At the ωB97X-D3(BJ) level, gaseous PbBr2 (name: lead dibromide) shows a net atomic charge of lead in the Hirshfeld scheme of 0.52 e and a Hirshfeld charge per Br atom of -0.26 e.
At the ωB97X-D3(BJ) level, gaseous PbMe⁺ (singlet, cation of: methyllead) shows a net atomic charge of lead in the Hirshfeld scheme of 1.02 e and a methyl ligand charge (Hirshfeld) of -0.03 e.
At the ωB97X-D3(BJ) level, gaseous PbS⁻ (doublet, anion of: lead monosulfide) shows a net atomic charge of lead in the Hirshfeld scheme of -0.31 e, a net atomic charge of sulfur in the Hirshfeld scheme of -0.69 e, a spin population (Hirshfeld) of the lead atom of 0.85 and a spin population (Hirshfeld) of the sulfur atom of 0.15.